Computed values

trigonal Rb2TiF6 (rubidium hexafluorotitanate(IV)) [P-3m1, trigonal]
functional: HSEsol
calculated band gap: 6.93 eV

Hf3ZrO8 [Pmm2], +2.4% biaxial strain in the (100) plane
functional: DFT (PBE)
strain energy per atom: 8.798 meV/atom
average of the two in-plane principal stresses (tension taken as positive): 4.994 GPa